{"compound": "monoclinic SrBiO3", "method": "PET-MAD corrected by r²SCAN", "unsigned secant linear expansion coefficient α from 300 K to 1200 K [ppm/°C]": 15.04}